1. Sc6Sn2O [P-3m1]: r2SCAN (remark: the magnetic order is undecided) magnetization M 0.54 μB/atom
2. N4Sc3Zr2 [R-3m]: r2SCAN magnetization M 0.00 μB/atom
3. Ge2InTb2 [P4/mbm]: r2SCAN (remark: 4f moments left out) magnetization M 0.00 μB/atom
4. SrTe2 [I4/mcm]: r²SCAN+rVV10 magnetization M 0.00 μB/atom
5. PrRe2Si2 [Imma]: r2SCAN (remark: 4f moments left out) magnetization M 0.00 μB/atom
6. ZrW2O8 [C2/m]: r²SCAN+rVV10 magnetization M 0.00 μB/atom
7. SnGe2As3 [C2/m]: r²SCAN+rVV10 magnetization M 0.00 μB/atom
8. Ce3Pt3Sb4 [I-43d]: r2SCAN magnetization M 0.00 μB/atom